According to r2SCAN, La-substituted Al0.75Sc0.25N in the rocksalt structure (La cation-site fraction 4.17%) (0 GPa, Al34Sc12La2N48 quasirandom supercell, single configuration) (remark: not checked against measurements) has an a-axis lattice parameter of 4.256 Å.

According to LC-ωPBE-D3(BJ)/SMD//B3LYP-D4, the aqueous cleavage of the Ge-Si bond of GeH-Si at a corner of a ten-atom cage cut from silicon and capped with H, as on a (111) face, with Si elsewhere (a cluster model of SiGe) by HF (with 3 extra water molecules treated explicitly, 1 mol L⁻¹ etchant, direct pathway involving no adduct) (remark: this method missed its lab check; ωB97M-V's barriers for Ge and SiGe are far above those from measured etch rates) has a Gibbs free energy barrier at 25 °C (largest rise from the reactants or any preceding minimum) of 198.6 kJ mol⁻¹ and a log10 of the reaction rate per bond in 1/s from the Eyring equation at 25 °C with 1 M etchant of -22.0.

At the HSE06-D3//r2SCAN+rVV10 level, EtOH adsorbed on aminated monoclinic HfO2(001), with 3.8 bridging NH2 and 3.8 bridging OH per nm² (coverage 0.95 × 10¹⁴ cm⁻², molecular state) (remark: not checked against measurements; the surface is metastable, as it has a lower form) shows an E_ads (negative for stable adsorption) of -1.03 eV.

At the r2SCAN with semicore states level, an O atom (bonded to 1 In and 2 Ga at 1.84 to 2.18 Å) in amorphous mixed oxide of indium, gallium and zinc in the atomic proportions 2:2:1 (quenched, defect-free, sample ID 8) (remark: such values missed their lab check; a learned potential made the glass) shows a ¹⁷O C_Q of 5.34 MHz.

At the r2SCAN level, an O atom (bonded to 4 Zn; 3.06 Å from the defect) at an O vacancy holding two H (charge +2; as one H on metal and a hydroxyl; the missing O was bonded to 1 Ga and 2 Zn; nearest metals Ga at 1.8 Å, Zn at 1.9 Å, Zn at 2.9 Å, Ga at 3.3 Å and Zn at 3.4 Å) in amorphous mixed oxide of indium, gallium and zinc in the atomic proportions 1:1:4 (remark: such values missed their lab check; a learned potential made the glass) shows a ¹⁷O C_Q of -2.57 MHz and a η (EFG) of 0.49.

According to harmonic transition-state theory on optB88-vdW//rev-vdW-DF2, the reaction Al(CH3)ClF* → Al(CH3)Cl* + F* on Al-terminated γ-TiAl(110) (remark: the same calculation in rev-vdW-DF2 missed its lab check on barriers) has a log10 k_fwd (s⁻¹) at 200 °C of 7.0, a log10 k_fwd (s⁻¹) at 300 °C of 8.1, a log10 k_fwd (s⁻¹) at 400 °C of 8.9, a log10 of the backward rate constant in site⁻¹ s⁻¹ at 300 °C and unit coverages of 11.2 and a log10 of the fraction of gas-phase collisions with the surface that lead to reaction at 300 °C of 0.0.

At the rev-vdW-DF2 level, the reaction AlCl3* → AlCl2* + Cl* on Mo(111) (remark: this method missed its lab check; it probably has a faster way to split) shows a reaction barrier measured from the adsorbed reactant of 0.29 eV and a transition-state energy referenced to the vapour-phase reactant of -3.63 eV.

According to CCSD(T)//ωB97X-D3(BJ), the gas-phase dissociative ionization e⁻ + OsH → Os + H⁺ + 2 e⁻ (remark: not checked against measurements) has a thermodynamic threshold (T = 0 K) of 16.09 eV.

At the r2SCAN ΔSCF on r2SCAN+rVV10 geometries level, an N atom (bonded to 2 N) of intact adsorbed benzotriazole on dried a-SiO2 with strained, exposed Si atoms and 1.4 free OH groups per nm² (adsorbed at a surface density of 0.69 × 10¹⁴ per cm²) (remark: its lab check passed, but had no case like this; one small patch, and a learned potential made the glass; the surface is metastable, as it has a lower form; less sure, as electrons probably drifted into a level that the hole pulls down) shows an E_B(N 1s) (adsorbate-free surface E_vac = 0, calibrated to one experimental line) of 407.83 eV.

According to r2SCAN+rVV10, an O atom (bonded to H and C) of gaseous trifluoroacetic acid (CF3COOH) (gas phase, single molecule) has an O-H bond distance of 0.97 Å and an O-C bond distance of 1.34 Å.

At the PBE0-D3(BJ)//ωB97X-D3(BJ) level, the gas-phase dissociative ionization e⁻ + TeHMe → TeMe⁺ + H + 2 e⁻ (remark: not checked against measurements) shows a thermodynamic threshold (T = 0 K) of 10.95 eV.

At the r2SCAN+rVV10 level, one Ir atom on free-standing graphene bearing a double vacancy with 4 rim substitutions alternating between N and O (relaxed adsorption geometry) shows a net atomic charge of Ir from Bader analysis of 0.77 e, a local magnetic moment on the Ir atom from Hirshfeld partitioning of 0.00 μ_B, a M_tot of 0 μ_B, a closest Ir–N distance of 1.93 Å and a closest Ir–O distance of 1.97 Å.

According to LAK on r2SCAN geometries, an O atom (bonded to 3 In and 1 Zn; 2.81 Å from the defect) at interstitial H (charge +1; as a hydroxyl; nearest metals Zn at 2.5 Å, In at 2.7 Å, In at 2.8 Å, In at 3.2 Å and In at 3.2 Å) in amorphous In-Ga-Zn oxide (In:Ga:Zn = 2:1:1) (remark: such values missed their lab check; a learned potential made the glass) has a ¹⁷O C_Q of -3.89 MHz.

At the r2SCAN level, a Ga atom (bonded to 4 O at 1.78 to 1.97 Å) in underdense amorphous InGaZnO4 of density 4.75 g/cm³ (quenched, defect-free, sample ID 1) (remark: such values missed their lab check; a learned potential made the glass) shows a C_Q(⁷¹Ga) of 27.2 MHz and a η (EFG) of 0.82.

According to transition-state theory on HSE06-D3(BJ)//r2SCAN+rVV10 with a ωB97M-V cluster correction, the etch step (*Si)3Si• + NF3(g) → (*Si)3SiF + NF2(g) (the dangling bond taking F from NF3) on Si(111):F with one F per top Si (in-plane supercell area: 1.15 nm2) (remark: r2SCAN+rVV10 missed its lab check on barriers; semilocal DFT tends to lower or remove radicals' barriers) has a log10(rate/s⁻¹) per free site, from the gas at 1 Torr and 25 °C of -2.2, a log10(rate/s⁻¹) per free site, from the gas at 1 Torr and 250 °C of 0.0, a log10(rate/s⁻¹) per free site, from the gas at 1 Torr and 600 °C of 1.4 and a log10 k_ads→TS (s⁻¹) at 25 °C, adsorbed state as reactant of 6.7.

According to optB88-vdW//rev-vdW-DF2, the decomposition of surface-bound CH2C(C)C(C)CH2O to surface-bound CH2C(C)C(C)CHO and hydrogen adatom on Ru(0001) (remark: not checked against measurements) has a ΔE_rxn (species adsorbed separately) of -0.18 eV.

At the TASK on r2SCAN+rVV10 geometries level, a short-circuited Hf(0001)/wurtzite Al0.67Sc0.33N(0001)/Hf(0001) capacitor (8-cation-layer film, minority cations ordered in zigzag chains, hcp-Hf electrodes strained to the film lattice, monodomain) (remark: not checked against measurements; an interface reacted; a band edge is near the Fermi level in r2SCAN+rVV10, so carriers may spill into the film) shows an out-of-plane electric field E_film (negative if opposed to the polarization P) of 4.7 MV/cm.

According to r2SCAN+rVV10, the band of the Al-N stretch of NH2 bonded to Al (mixed with the motion of the slab's own bonds; the higher in wavenumber of 2 such; one mode per cell) on AlN(0001) with 0.75 ML NH2 and 0.25 ML NH3 on the top-layer Al atoms (slab model with a cell area of 1.0 nm²) (remark: the slab has an unscreened polarization field) has an average interatomic distance in the bonds that stretch of 1.855 Å and a k_∥ (Cartesian, interatomic, along the bond) of 13.0 eV/Å².

At the PBEsol on r2SCAN+rVV10 geometries level, PrAlO3 with the perovskite structure (sp. gr. R-3c, zero applied stress, pseudo-cubic basis with c ≥ b ≥ a) (remark: this method missed its lab check) shows a high-frequency dielectric constant along a of 4.68, an ε_∞ along b of 4.69 and an ε_∞ along c of 4.69.

According to PBE0-D3(BJ)/SMD//B3LYP-D4 with no outer waters, the aqueous conversion of [In(OH)3(H2O)3] (octahedral, singlet) to [In(OH)3(H2O)] (tetrahedral, singlet) (balanced with H2O(l)) (remark: not checked against measurements) has a ΔG° at 25 °C of -6.8 kJ mol⁻¹.

At the LAK on r2SCAN geometries level, an O vacancy holding one H (charge 0; as H on metal; the missing O was bonded to 2 In, 1 Ga and 1 Zn; nearest metals In at 1.7 Å, In at 1.8 Å, Ga at 2.5 Å, Zn at 2.6 Å and Zn at 3.2 Å) in amorphous mixed oxide of indium, gallium and zinc in the atomic proportions 2:1:3 (remark: not checked against measurements; a learned potential made the glass; this form is never the stable one in HSE06) shows a standard deviation of the full EPR spectrum due to In, Ga and H hyperfine splittings of 264.9 mT, an rms EPR linewidth ΔB_rms (whole pattern, In, Ga and H hyperfine structure, top-contributing nucleus left out) of 142.6 mT and a spin PR (fraction of the ~160-atom supercell) of 0.057.

At the RPBE level, copper cluster containing 4 atoms, supported on titanium(0001) (most stable structure located, not reacted with the substrate) (remark: the same calculation in r2SCAN+rVV10 missed its lab check; the slab's magnetism may be an artefact) shows an island binding energy per atom with respect to well-separated adatoms (> 0 if bound) of 0.17 eV, a ΔE for detaching one adatom to infinite separation on the surface of 0.27 eV, a ΔE per atom relative to bulk metal of -0.17 eV, an average energy per atom needed to remove all atoms of the cluster from the surface to vacuum as free atoms of 3.21 eV and a dissociation energy into adsorbed 2-atom and 2-atom clusters of 0.19 eV.

According to r2SCAN, interstitial chlorine in amorphous indium gallium oxide (In:Ga = 1:2) (for E_F at the CB minimum and ½Cl2 as the reservoir, at the position where Cl settles at charge -1 as chloride, with bond distances to In of 2.53, 2.53 and 2.71 Å) (remark: a learned potential made the glass; not checked against measurements; one site in one model; includes a lasting rearrangement of the glass) has a formation energy in charge state -1 of -0.51 eV.

According to r2SCAN with semicore states, an In atom (bonded to 6 O at 2.14 to 2.30 Å) (the lower in coupling of 2 such) in amorphous mixed oxide of indium, gallium and zinc in the atomic proportions 4:1:1 (quenched, defect-free, sample ID 4) (remark: such values missed their lab check, which had only other elements; a learned potential made the glass; the sign means little, as η is near 1) has a nuclear quadrupole interaction constant C_Q(¹¹⁵In) of -105 MHz.

According to ωB97X-D3(BJ), gaseous BFI (name: fluoroiodoboron) has a Hirshfeld charge of the boron atom of 0.14 e, a Hirshfeld charge of the fluorine atom of -0.11 e, a Hirshfeld charge of the iodine atom of -0.02 e, a Hirshfeld spin population ρ_spin(B) of 0.71, a Hirshfeld spin population ρ_spin(F) of 0.08 and a Hirshfeld spin population ρ_spin(I) of 0.21.

At the PBE0-D3(BJ)/SMD//B3LYP-D4 level, the aqueous cleavage of the Si-O bond of Si(C3H7)(OH)2-OSiH3 (a cluster model of a low-k film or a silane's monolayer) by water (3 further explicit waters, in pure water, associative path) (remark: this method missed its lab check; in ωB97M-V/SMD it lies below a neighboring minimum, so is no barrier from that side) shows a free energy of activation from the separated reactants to the first transition state at 25 °C (Si–O bond formation with 2 hydrogen transfers) of 97.3 kJ mol⁻¹.

At the B3LYP-D4/C-PCM level, the aqueous cleavage of the Si-N bond of Si(NH2)-NH at a corner of the cage Si4(NH)6, whose other corners bear H (a cluster model of silicon nitride) by water (3 additional explicit water molecules, pure water, associative mechanism) (remark: this method missed its lab check; ωB97M-V's Si-N barriers are far below those from measured etch rates) shows a Gibbs free energy rise ΔG (25 °C, between the two barrier-defining points of ωB97M-V) of 67.6 kJ mol⁻¹.

According to r2SCAN on HSE06 geometries, the Cl_C defect in 4H-carborundum (4H polytype, charge +2, spin 1/2, on the hexagonal site of C, about Cs symmetry, nucleus: Si with 4 C at 1.89 to 1.91 Å and 1 Si at 2.63 Å, 2.63 Å from the atom with the most spin) has an atomic spin population (Voronoi partitioning) of 0.050 electrons.

According to r2SCAN+rVV10, polar orthorhombic HfO2 (space group 29) with cation-site Pb at 6.25% and compensating O vacancies on 3.12% of the O sublattice (0 GPa, Hf30Pb2O62 quasirandom supercell, single configuration) has an average effective coordination number of Pb of 5.5, an average bond distance of Pb to its bonded neighbors of 2.416 Å, an average effective coordination number of Hf of 6.6, an average bond distance of Hf to its bonded neighbors of 2.125 Å, an average effective coordination number of O of 3.3 and an average bond distance of O to its bonded neighbors of 2.128 Å.

According to PW6B95-D3(BJ)//ωB97X-D3(BJ), the gas-phase protolysis RhCl(CO)2 + HN(CH3)2 → Rh(N(CH3)2)(CO)2 + HCl (remark: the same calculation in ωB97M-V missed its lab check on transition metals' reaction enthalpies) has an enthalpy of reaction at 298 K of 67.5 kJ mol⁻¹.

According to r2SCAN+rVV10, initially bare Cu(111), after adsorbing 13.7 S per nm² (0.66 nm² cell) (remark: a rebuilt layer, which a real surface needn't reach) has a broken back-bond count per simulation cell of 44.

At the r2SCAN level, an In atom (bonded to 5 O and 1 H; to 6 O without the defect; 2.23 Å from the defect) at an O vacancy holding one H (charge -1; as H on metal; the missing O was bonded to 3 In and 1 Zn; nearest metals In at 2.2 Å, In at 2.2 Å, Zn at 2.3 Å, In at 2.3 Å and Ga at 3.2 Å) in amorphous mixed oxide of indium, gallium and zinc in the atomic proportions 4:2:3 (remark: not checked against measurements; a learned potential made the glass; it may ionize in a larger cell; metals trap two of the electrons, and in HSE06 such forms are almost never as stable as charge +1; without the cell's charged background, about 0.2 eV higher per unit of positive charge; with the core hole its sign may differ) shows an initial-state In 1s core-level binding energy shift relative to the In average in the defect-free film of 0.04 eV and an initial-state In 1s core-level shift (CLS) from the same atom's binding energy in the pristine structure of 0.36 eV.